Simulation summary

formula & system & method & remark & result \\
\hline
gaseous Sc(OH)(OEt)2 & name: diethoxo(hydroxo)scandium & binary-encounter-Bethe (BEB) theory on G0W0 levels//ωB97X-D3(BJ) & not checked against measurements & Maxwellian EII rate coefficient at kT_e = 2 eV 4.7e-16 m³/s; Maxwellian EII rate coefficient at kT_e = 3 eV 4e-15 m³/s; Maxwellian EII rate coefficient at kT_e = 5 eV 2.7e-14 m³/s; Maxwellian EII rate coefficient at kT_e = 10 eV 1.4e-13 m³/s \\
gaseous SbH(NHMe)2 & name: hydridobis(methylamido)antimony & binary-encounter-Bethe (BEB) theory on Hartree-Fock orbitals with an ωB97M-V threshold & not checked against measurements & Maxwellian EII rate coefficient at kT_e = 2 eV 6.4e-16 m³/s; Maxwellian EII rate coefficient at kT_e = 3 eV 4.3e-15 m³/s; Maxwellian EII rate coefficient at kT_e = 5 eV 2.4e-14 m³/s \\
gaseous CrO2Et2 & name: diethyldioxochromium & binary-encounter-Bethe (BEB) theory on Hartree-Fock orbitals with an ωB97M-V threshold & not checked against measurements; its ionization threshold is unsure & Maxwellian EII rate coefficient at kT_e = 2 eV 1.7e-16 m³/s; Maxwellian EII rate coefficient at kT_e = 3 eV 1.8e-15 m³/s; Maxwellian EII rate coefficient at kT_e = 5 eV 1.5e-14 m³/s; Maxwellian EII rate coefficient at kT_e = 10 eV 9.1e-14 m³/s \\
gaseous NbO(NH2)2 & name: diamidooxoniobium & binary-encounter-Bethe (BEB) theory on G0W0 levels//ωB97X-D3(BJ) & not checked against measurements & Maxwellian EII rate coefficient at kT_e = 2 eV 6.1e-16 m³/s; Maxwellian EII rate coefficient at kT_e = 3 eV 3.8e-15 m³/s; Maxwellian EII rate coefficient at kT_e = 5 eV 2.1e-14 m³/s; Maxwellian EII rate coefficient at kT_e = 10 eV 9.5e-14 m³/s \\
gaseous PCl2Br & name: bromodichlorophosphine & binary-encounter-Bethe (BEB) theory on G0W0 levels//ωB97X-D3(BJ) & not checked against measurements & Maxwellian EII rate coefficient at kT_e = 2 eV 3.4e-16 m³/s; Maxwellian EII rate coefficient at kT_e = 3 eV 3.1e-15 m³/s; Maxwellian EII rate coefficient at kT_e = 5 eV 2.1e-14 m³/s; Maxwellian EII rate coefficient at kT_e = 10 eV 1.1e-13 m³/s \\
gaseous SiH2Ph & name: dihydrido(phenyl)silicon & binary-encounter-Bethe (BEB) theory on G0W0 levels//ωB97X-D3(BJ) & not checked against measurements & Maxwellian EII rate coefficient at kT_e = 2 eV 8.4e-16 m³/s; Maxwellian EII rate coefficient at kT_e = 3 eV 5.5e-15 m³/s; Maxwellian EII rate coefficient at kT_e = 5 eV 3e-14 m³/s; Maxwellian EII rate coefficient at kT_e = 10 eV 1.4e-13 m³/s \\
gaseous IF6 & name: iodine hexafluoride & binary-encounter-Bethe (BEB) theory on G0W0 levels//ωB97X-D3(BJ) & not checked against measurements & Maxwellian EII rate coefficient at kT_e = 2 eV 2.9e-17 m³/s; Maxwellian EII rate coefficient at kT_e = 3 eV 4.3e-16 m³/s; Maxwellian EII rate coefficient at kT_e = 5 eV 5e-15 m³/s; Maxwellian EII rate coefficient at kT_e = 10 eV 4.2e-14 m³/s \\
gaseous SeMe(vinyl) & name: methyl(vinyl)selenium & binary-encounter-Bethe (BEB) theory on G0W0 levels//ωB97X-D3(BJ) & not checked against measurements & Maxwellian EII rate coefficient at kT_e = 2 eV 6.5e-16 m³/s; Maxwellian EII rate coefficient at kT_e = 3 eV 4.1e-15 m³/s; Maxwellian EII rate coefficient at kT_e = 5 eV 2.2e-14 m³/s; Maxwellian EII rate coefficient at kT_e = 10 eV 1e-13 m³/s \\
gaseous AlFCl2 & name: dichlorofluoroaluminium & binary-encounter-Bethe (BEB) theory on G0W0 levels//ωB97X-D3(BJ) & not checked against measurements & Maxwellian EII rate coefficient at kT_e = 2 eV 1e-16 m³/s; Maxwellian EII rate coefficient at kT_e = 3 eV 1.2e-15 m³/s; Maxwellian EII rate coefficient at kT_e = 5 eV 1e-14 m³/s; Maxwellian EII rate coefficient at kT_e = 10 eV 6.1e-14 m³/s \\
gaseous BO & name: boron monoxide & binary-encounter-Bethe (BEB) theory on G0W0 levels//ωB97X-D3(BJ) & not checked against measurements & Maxwellian EII rate coefficient at kT_e = 2 eV 2.3e-17 m³/s; Maxwellian EII rate coefficient at kT_e = 3 eV 3.1e-16 m³/s; Maxwellian EII rate coefficient at kT_e = 5 eV 2.9e-15 m³/s; Maxwellian EII rate coefficient at kT_e = 10 eV 1.8e-14 m³/s \\
gaseous Sn(NEtMe)4 & name: tetrakis(ethylmethylamido)tin & binary-encounter-Bethe (BEB) theory on G0W0 levels//ωB97X-D3(BJ) & not checked against measurements & Maxwellian EII rate coefficient at kT_e = 2 eV 1.9e-15 m³/s; Maxwellian EII rate coefficient at kT_e = 3 eV 1.3e-14 m³/s; Maxwellian EII rate coefficient at kT_e = 5 eV 7.4e-14 m³/s; Maxwellian EII rate coefficient at kT_e = 10 eV 3.6e-13 m³/s \\
gaseous AcOMe & name: methyl acetate & binary-encounter-Bethe (BEB) theory on G0W0 levels//ωB97X-D3(BJ) & not checked against measurements & Maxwellian EII rate coefficient at kT_e = 2 eV 1.1e-16 m³/s; Maxwellian EII rate coefficient at kT_e = 3 eV 1.2e-15 m³/s; Maxwellian EII rate coefficient at kT_e = 5 eV 9.8e-15 m³/s; Maxwellian EII rate coefficient at kT_e = 10 eV 6.1e-14 m³/s \\
gaseous Zn(NH2)2 & name: diamidozinc & binary-encounter-Bethe (BEB) theory on G0W0 levels//ωB97X-D3(BJ) & not checked against measurements & Maxwellian EII rate coefficient at kT_e = 2 eV 3.1e-16 m³/s; Maxwellian EII rate coefficient at kT_e = 3 eV 2.1e-15 m³/s; Maxwellian EII rate coefficient at kT_e = 5 eV 1.2e-14 m³/s; Maxwellian EII rate coefficient at kT_e = 10 eV 5.8e-14 m³/s \\
gaseous SiEt2Cl & name: chlorodiethylsilicon & binary-encounter-Bethe (BEB) theory on G0W0 levels//ωB97X-D3(BJ) & not checked against measurements & Maxwellian EII rate coefficient at kT_e = 2 eV 5.7e-16 m³/s; Maxwellian EII rate coefficient at kT_e = 3 eV 4.3e-15 m³/s; Maxwellian EII rate coefficient at kT_e = 5 eV 2.7e-14 m³/s; Maxwellian EII rate coefficient at kT_e = 10 eV 1.4e-13 m³/s \\
gaseous Si(OH)(OEt)3 & name: triethoxy(hydroxy)silane & binary-encounter-Bethe (BEB) theory on G0W0 levels//ωB97X-D3(BJ) & not checked against measurements & Maxwellian EII rate coefficient at kT_e = 2 eV 3.6e-16 m³/s; Maxwellian EII rate coefficient at kT_e = 3 eV 3.7e-15 m³/s; Maxwellian EII rate coefficient at kT_e = 5 eV 2.8e-14 m³/s; Maxwellian EII rate coefficient at kT_e = 10 eV 1.7e-13 m³/s \\
gaseous ZrEtCl2 & name: dichloro(ethyl)zirconium & binary-encounter-Bethe (BEB) theory on G0W0 levels//ωB97X-D3(BJ) & not checked against measurements & Maxwellian EII rate coefficient at kT_e = 2 eV 8.7e-16 m³/s; Maxwellian EII rate coefficient at kT_e = 3 eV 5.4e-15 m³/s; Maxwellian EII rate coefficient at kT_e = 5 eV 3e-14 m³/s; Maxwellian EII rate coefficient at kT_e = 10 eV 1.4e-13 m³/s \\
gaseous ScCl2Br & name: bromodichloroscandium & binary-encounter-Bethe (BEB) theory on G0W0 levels//ωB97X-D3(BJ) & not checked against measurements & Maxwellian EII rate coefficient at kT_e = 2 eV 3.2e-16 m³/s; Maxwellian EII rate coefficient at kT_e = 3 eV 3.1e-15 m³/s; Maxwellian EII rate coefficient at kT_e = 5 eV 2.1e-14 m³/s; Maxwellian EII rate coefficient at kT_e = 10 eV 1.1e-13 m³/s \\
gaseous As(NH2)2 & name: diamidoarsenic & binary-encounter-Bethe (BEB) theory on G0W0 levels//ωB97X-D3(BJ) & not checked against measurements & Maxwellian EII rate coefficient at kT_e = 2 eV 7.2e-16 m³/s; Maxwellian EII rate coefficient at kT_e = 3 eV 3.9e-15 m³/s; Maxwellian EII rate coefficient at kT_e = 5 eV 1.9e-14 m³/s; Maxwellian EII rate coefficient at kT_e = 10 eV 8.2e-14 m³/s \\
gaseous GeOCl & name: chlorooxogermanium & binary-encounter-Bethe (BEB) theory on G0W0 levels//ωB97X-D3(BJ) & not checked against measurements & Maxwellian EII rate coefficient at kT_e = 2 eV 1.5e-16 m³/s; Maxwellian EII rate coefficient at kT_e = 3 eV 1.5e-15 m³/s; Maxwellian EII rate coefficient at kT_e = 5 eV 1e-14 m³/s; Maxwellian EII rate coefficient at kT_e = 10 eV 5.6e-14 m³/s \\
gaseous La(NMe2)2(OH) & name: bis(dimethylamido)(hydroxo)lanthanum & binary-encounter-Bethe (BEB) theory on G0W0 levels//ωB97X-D3(BJ) & not checked against measurements & Maxwellian EII rate coefficient at kT_e = 2 eV 1.5e-15 m³/s; Maxwellian EII rate coefficient at kT_e = 3 eV 8.6e-15 m³/s; Maxwellian EII rate coefficient at kT_e = 5 eV 4.5e-14 m³/s; Maxwellian EII rate coefficient at kT_e = 10 eV 2e-13 m³/s \\
gaseous Cr(OH)2 & name: dihydroxochromium & binary-encounter-Bethe (BEB) theory on G0W0 levels//ωB97X-D3(BJ) & not checked against measurements & Maxwellian EII rate coefficient at kT_e = 2 eV 2.4e-16 m³/s; Maxwellian EII rate coefficient at kT_e = 3 eV 1.8e-15 m³/s; Maxwellian EII rate coefficient at kT_e = 5 eV 1.1e-14 m³/s; Maxwellian EII rate coefficient at kT_e = 10 eV 5.6e-14 m³/s \\
gaseous MnEt(CO)4 & name: tetracarbonyl(ethyl)manganese & binary-encounter-Bethe (BEB) theory on Hartree-Fock orbitals with an ωB97M-V threshold & not checked against measurements; its ionization threshold is unsure & Maxwellian EII rate coefficient at kT_e = 2 eV 4.3e-16 m³/s; Maxwellian EII rate coefficient at kT_e = 3 eV 2.9e-15 m³/s; Maxwellian EII rate coefficient at kT_e = 5 eV 1.8e-14 m³/s; Maxwellian EII rate coefficient at kT_e = 10 eV 1e-13 m³/s \\
gaseous SiF3(OAc) & name: (acetato)trifluorosilane & binary-encounter-Bethe (BEB) theory on G0W0 levels//ωB97X-D3(BJ) & not checked against measurements & Maxwellian EII rate coefficient at kT_e = 2 eV 5.8e-17 m³/s; Maxwellian EII rate coefficient at kT_e = 3 eV 7.8e-16 m³/s; Maxwellian EII rate coefficient at kT_e = 5 eV 7.8e-15 m³/s; Maxwellian EII rate coefficient at kT_e = 10 eV 5.8e-14 m³/s \\
gaseous SnH3(OiPr) & name: trihydrido(isopropoxo)tin & binary-encounter-Bethe (BEB) theory on G0W0 levels//ωB97X-D3(BJ) & not checked against measurements & Maxwellian EII rate coefficient at kT_e = 2 eV 3.1e-16 m³/s; Maxwellian EII rate coefficient at kT_e = 3 eV 2.8e-15 m³/s; Maxwellian EII rate coefficient at kT_e = 5 eV 2e-14 m³/s; Maxwellian EII rate coefficient at kT_e = 10 eV 1.1e-13 m³/s \\
gaseous ReMe4 & name: tetramethylrhenium & binary-encounter-Bethe (BEB) theory on G0W0 levels//ωB97X-D3(BJ) & not checked against measurements & Maxwellian EII rate coefficient at kT_e = 2 eV 1.7e-15 m³/s; Maxwellian EII rate coefficient at kT_e = 3 eV 8.7e-15 m³/s; Maxwellian EII rate coefficient at kT_e = 5 eV 4.2e-14 m³/s; Maxwellian EII rate coefficient at kT_e = 10 eV 1.8e-13 m³/s \\
gaseous ZrF4 & name: zirconium tetrafluoride & binary-encounter-Bethe (BEB) theory on G0W0 levels//ωB97X-D3(BJ) & not checked against measurements & Maxwellian EII rate coefficient at kT_e = 2 eV 2e-17 m³/s; Maxwellian EII rate coefficient at kT_e = 3 eV 3.7e-16 m³/s; Maxwellian EII rate coefficient at kT_e = 5 eV 4.4e-15 m³/s; Maxwellian EII rate coefficient at kT_e = 10 eV 3.5e-14 m³/s \\
gaseous TaCl2(OEt) & name: dichloro(ethoxo)tantalum & binary-encounter-Bethe (BEB) theory on G0W0 levels//ωB97X-D3(BJ) & not checked against measurements; spin-contaminated & Maxwellian EII rate coefficient at kT_e = 2 eV 1.4e-15 m³/s; Maxwellian EII rate coefficient at kT_e = 3 eV 7.2e-15 m³/s; Maxwellian EII rate coefficient at kT_e = 5 eV 3.5e-14 m³/s; Maxwellian EII rate coefficient at kT_e = 10 eV 1.5e-13 m³/s \\
gaseous Ti(vinyl)(OMe)3 & name: trimethoxo(vinyl)titanium & binary-encounter-Bethe (BEB) theory on G0W0 levels//ωB97X-D3(BJ) & not checked against measurements & Maxwellian EII rate coefficient at kT_e = 2 eV 6.2e-16 m³/s; Maxwellian EII rate coefficient at kT_e = 3 eV 4.9e-15 m³/s; Maxwellian EII rate coefficient at kT_e = 5 eV 3.1e-14 m³/s; Maxwellian EII rate coefficient at kT_e = 10 eV 1.6e-13 m³/s \\
gaseous CoH2Cl & name: chlorodihydridocobalt & binary-encounter-Bethe (BEB) theory on Hartree-Fock orbitals with an ωB97M-V threshold & not checked against measurements; its ionization threshold is unsure; a ground state's spin is unsure; a species has a lower, rearranged form & Maxwellian EII rate coefficient at kT_e = 2 eV 1.5e-16 m³/s; Maxwellian EII rate coefficient at kT_e = 3 eV 1.4e-15 m³/s; Maxwellian EII rate coefficient at kT_e = 5 eV 9.9e-15 m³/s; Maxwellian EII rate coefficient at kT_e = 10 eV 5.2e-14 m³/s \\
gaseous InF3 & name: indium trifluoride & binary-encounter-Bethe (BEB) theory on G0W0 levels//ωB97X-D3(BJ) & not checked against measurements & Maxwellian EII rate coefficient at kT_e = 2 eV 2.6e-17 m³/s; Maxwellian EII rate coefficient at kT_e = 3 eV 4.1e-16 m³/s; Maxwellian EII rate coefficient at kT_e = 5 eV 4.3e-15 m³/s; Maxwellian EII rate coefficient at kT_e = 10 eV 3.2e-14 m³/s \\
gaseous MgCp(NEt2) & name: (cyclopentadienyl)(diethylamido)magnesium & binary-encounter-Bethe (BEB) theory on Hartree-Fock orbitals with an ωB97M-V threshold & not checked against measurements & Maxwellian EII rate coefficient at kT_e = 2 eV 1.5e-15 m³/s; Maxwellian EII rate coefficient at kT_e = 3 eV 8.2e-15 m³/s; Maxwellian EII rate coefficient at kT_e = 5 eV 4.3e-14 m³/s; Maxwellian EII rate coefficient at kT_e = 10 eV 2e-13 m³/s \\
gaseous HNsBu2 & name: di-sec-butylamine & binary-encounter-Bethe (BEB) theory on G0W0 levels//ωB97X-D3(BJ) & not checked against measurements & Maxwellian EII rate coefficient at kT_e = 2 eV 5.4e-16 m³/s; Maxwellian EII rate coefficient at kT_e = 3 eV 4.6e-15 m³/s; Maxwellian EII rate coefficient at kT_e = 5 eV 3.2e-14 m³/s; Maxwellian EII rate coefficient at kT_e = 10 eV 1.8e-13 m³/s \\